Calculated properties

compound	space group	functional	result
Ti-Fe-Cu compound Ti2FeCu	Fm-3m	PBE	E_f -0.2 eV per atom
P4Pb3S15Tl4	P1	a learned potential, which relaxed it where DFT didn't	MLFF-relaxed volume 25.23 A^3/atom; formation energy ΔEf predicted by a machine-learned interatomic potential (MLIP) for its own relaxed structure -0.415 eV per atom; energy above the hull after geometry optimization with a machine-learning force field alone 42 meV per atom
lithium yttrium silicide Li2YSi	Cmcm	PBE	density 2.96 g/cm³; E_coh per atom 3.34 eV per atom; N(EF) 0.62 per eV per atom
hafnium vanadium fluoride HfVF6	Fm-3m	PBE	shear modulus 33 GPa; elastic modulus 87 GPa